Computed values

AgCdICl<sub>2</sub> in Cm / PET-OMAD-S (machine-learned potential) (remark: doubtful: the cell and its end members may not have kept one structure) / ΔE<sub>mix</sub> vs. C2/m AgCdCl<sub>3</sub> and C2/m AgCdI<sub>3</sub> 0.426 meV atom⁻¹